Calculated properties

Within transition-state theory with Eckart tunneling on ωB97M-V//ωB97X-D3(BJ), the gas-phase protolysis Pt(MeCp)(CH3)3 + HCOOH → Pt(HCOO)(MeCp)(CH3)2 + CH4 (remark: this method missed its lab check on rates) is found to have a log10 of the rate constant in cm³ molecule⁻¹ s⁻¹ (100 °C, high-pressure limit) of -35.9, a log10 of the rate constant in cm³ molecule⁻¹ s⁻¹ (200 °C, high-pressure limit) of -31.6, a log10 of the rate constant in cm³ molecule⁻¹ s⁻¹ (300 °C, high-pressure limit) of -28.7 and a log10 of the rate constant in cm³ molecule⁻¹ s⁻¹ (400 °C, high-pressure limit) of -26.6. An ordered monolayer of the sulfonic acid C6H6O3S (R-SO3H → RSO3* + H*, R = phenyl, H* on a surface anion) on bare (0001) surface of α-Al2O3 (2.56 molecules per nm², 1 per cell) was studied in rev-vdW-DF2 (remark: this kind of calculation missed its lab check; such tilts were far too large), where its tilt of the tails from the surface normal equals 85 degrees. Within HSE06-D3(BJ)//r2SCAN+rVV10, the reaction AsH2C(CH3)3(g) → AsHC(CH3)3* + H* (dissociative adsorption; AsHC(CH3)3 goes to the Ga atom and H to the As atom) at a threefold atom at the trench's edge and the dimer atom that it bears (bare Ga and bare As) on clean GaAs(001) with the β2(2×4) reconstruction (2.55 nm² cell) (remark: not checked against measurements) is found to have an adsorption energy before reaction (negative if bound) of -1.44 eV and a reaction energy (from the separated reactants to the product) of -1.17 eV. Within transition-state theory on r2SCAN+rVV10, the reaction O-H* + MoCl5 → O-MoCl4* + HCl at a full inhibitor layer of bis(dimethylamino)dimethylsilane (bound by SiMe2(NMe2)2 + H* → SiC4H12N* + C2H7N; 0.7 per nm²) on methylated amorphous SiO2 (a model of SiOCH), with 2.8 Si-CH3 and 1.4 OH per nm² (1.45 nm² cell, gas at 10 Pa) (remark: not checked against measurements; its electronic state is in doubt; one patch of a glass that a learned potential made; the slab may have a lower form; with estimated vibrations) is found to have a log10 of the reverse rate constant in s⁻¹ (400 °C) of 4.8 and a log10 of the reaction probability per collision (400 °C) of -16.2. Within r2SCAN-D4//ωB97X-D3(BJ), the dissociation of RuFCl3 into RuFCl2 and Cl in the gas phase (remark: not checked against measurements; a ground state's spin is unsure) is found to have a bond dissociation energy at 0 K of 2.46 eV. Within ωB97X-D3(BJ), gaseous As(NH2)2⁻ (singlet, anion of: diamidoarsenic) is found to have a As-N distance (center to ligand) of 1.926 Å and a N-As-N angle of 102 degrees. Hf0.5Zr0.5O2:Mg (Pca2₁, 3.12% cation-site substitution, 1.56% of O sites vacant for charge balance) ((111) film at 0% biaxial strain, one quasi-random Zr16Hf15MgO63 cell) was studied in r2SCAN+rVV10, where its mean Born effective charge of Mg equals 2.26 e, its mean Born effective charge of Hf equals 5.21 e, its mean Born effective charge of Zr equals 5.30 e and its mean Born effective charge of O equals -2.62 e. An O atom (bonded to 1 Ga and 2 Zn; 1.73 Å from the defect) at interstitial H (charge +1; as a hydroxyl; nearest metals Zn at 2.4 Å, Zn at 2.5 Å, Ga at 2.6 Å, In at 2.7 Å and In at 2.8 Å) in amorphous mixed oxide of indium, gallium and zinc in the atomic proportions 4:2:3 was studied in r²SCAN (remark: such values missed their lab check; a learned potential made the glass), where its quadrupole coupling C_Q of ¹⁷O equals 4.83 MHz and its field-gradient asymmetry η equals 0.19.